r²SCAN on HSE06 geometries gives the vacancy–silicon complex (v_O–Si_La) in hexagonal La2O3 (charge 0, spin 1/2, on the O site with 4 La at a mean 2.39 Å, about Cs symmetry, nucleus: O with 1 Si at 1.71 Å and 3 La at 2.57 to 2.68 Å, 4.36 Å from the atom with the most spin, mean of 2 alike) (remark: this charge is never the stable one; in a test radical the isotropic part was over 25% off the all-electron value) an isotropic ¹⁷O hyperfine coupling a of -4.12 MHz and an axial ¹⁷O hyperfine coupling b (A∥ = a + 2b) of -0.40 MHz. r²SCAN gives iridium incorporated on the strontium sublattice (Ir_Sr) in cubic SrTiO3 a distance from the Ir atom to its nearest neighbour, O (charge +1) of 1.94 Å, a displacement of the Ir atom from the lattice site (charge +1) of 1.05 Å, a distance from the Ir atom to its nearest neighbour, O (charge -1) of 2.05 Å and a displacement of the Ir atom from the lattice site (charge -1) of 1.63 Å. optB88-vdW//rev-vdW-DF2 gives the reaction Ir(acac)(CO)2* → Ir(CO)2* + acac* on Ir(111) precovered with 5.0 C2H5 per nm² (1.61 nm² cell, acac: acetylacetonate) (remark: the same calculation in rev-vdW-DF2 missed its lab check on clean surfaces' barriers; DFT didn't follow the whole path) an activation barrier from the adsorbed reactant of 3.25 eV, an energy of the transition state relative to the gas-phase reactant of 1.84 eV and an energy of the transition state less that on the clean surface, both relative to the gas of 3.63 eV. r²SCAN gives an In atom (with a share of the trapped electrons; neighbours O at 2.12 and 2.22 Å; nearest metal Ga at 3.09 Å; 2.48 Å from the defect) at an O vacancy holding one H (charge -1; as H on metal; the missing O was bonded to 2 In and 1 Ga; nearest metals Ga at 1.9 Å, In at 2.3 Å, In at 2.5 Å, In at 3.6 Å and Ga at 3.7 Å) in amorphous ternary oxide containing indium and gallium in a mole ratio of 1 to 1 (remark: a learned potential made the glass; it may ionize in a larger cell; metals trap two of the electrons, and in HSE06 such forms are almost never as stable as charge +1) a gain of s electrons in the atom's sphere (relative to the same atom without the defect) of 0.35. ωB97M-V//ωB97X-D3(BJ) gives the gas-phase dissociative ionization e⁻ + MnCp(CO)(PH3) → MnCp(CO)⁺ + PH3 + 2 e⁻ (remark: not checked against measurements; a ground state's spin is unsure) a thermochemical threshold energy at 0 K of 6.69 eV. PW6B95-D3(BJ)//ωB97X-D3(BJ) gives the reactant complex (RC) of the protolysis Ti(OH)3Br(g) + H2O(g) → Ti(OH)4(g) + HBr(g) (spin singlet) (remark: not checked against measurements) an enthalpy at 298 K relative to the separated reactants of -35.7 kJ/mol. one-shot HSE06 on r²SCAN+rVV10 orbitals and geometries gives a (110) slab in vacuum with 4 cation layers cleaved from bulk α-PbO2-type TiO2 (space group Pbcn) (2 adsorbed HF per face per 35 Å² surface unit cell, indices based on a 4.5 × 5.5 × 4.9 Å unit cell) (remark: not checked against measurements) a surface energy (mean of both faces, relative to the crystal and free HF at 0 K) of -0.50 J/m² and an energy change from the bare film (per HF taken up, negative if favorable) of -1.632 eV. rev-vdW-DF2 predicts that SiH3N(CH3)2* → SiH2N(CH3)2* + H* on Si-terminated NbSi2(10-12) with 13.7 Si/nm² preadsorbed (slab cell with a surface area of 1.53 nm²) (remark: this method missed its lab check on clean surfaces' barriers; the layer has a lower arrangement that the search missed; the barrier may be too high, as the path starts above the reactants' lowest state; it binds differently on the clean surface) has an energy of the transition state less that on the clean surface, both relative to the gas of 1.59 eV.